crystal, functional, remark, theoretical Eg^dir [eV]
hexagonal WSi2, evGW@r2SCAN, doubtful: the gap is so narrow that the bands may be crossed or inverted, 0.806